First-principles data

We ran HSE06-D3(BJ)//r2SCAN+rVV10 on the reaction Al(CH3COO)3* + 3 H* (on O) → Al vacancy holding 3 H + Al(CH3COO)3(g) at a top Al atom (originally bonded to 3 O) on bare α-Al2O3(0001) (1.37 nm² cell) (remark: not checked against measurements; a state may be metastable) and found that its desorption energy of the etch product is 6.28 eV.
We ran RPBE//r2SCAN+rVV10 on the reaction Hf(TMEDA)* + 4 Cl* → Hf vacancy + HfCl4(TMEDA)(g) (TMEDA = tetramethylethylenediamine) at a top Hf atom (originally bonded to 4 O and 3 Cl) on chlorine-terminated m-HfO<sub>2</sub>(-111) with a Cl surface density of 9.2 nm⁻² (lateral cell area of 1.31 nm²) (remark: not checked against measurements; includes the strain of a crowded layer; may include a rearrangement of the surface) and found that its desorption energy of the etch product is -0.14 eV.
When the reaction HfI4* → Hf vacancy + HfI4(g) at a top Hf atom (originally bonded to 6 F) on HfF4(100) (1.52 nm² cell) is calculated with RPBE//r2SCAN+rVV10 (remark: not checked against measurements), the desorption energy of the etch product is -1.13 eV.
We ran RPBE//r2SCAN+rVV10 on the reaction Al(THF)* + 3 F* → Al vacancy + AlF3(THF)(g) at a top Al atom (originally bonded to 5 F) on α-AlF3(01-12) at its fivefold site (1.92 nm² cell) (remark: not checked against measurements) and found that its desorption energy of the etch product is 2.71 eV.
We ran rev-vdW-DF2//r2SCAN+rVV10 on the reaction HfI2* + 2 F* → Hf vacancy + HfF2I2(g) at a top Hf atom (originally bonded to 6 F) on amorphous HfF4 (1.39 nm² cell) (remark: not checked against measurements; one site of one small amorphous model) and found that its desorption energy of the etch product is 2.10 eV.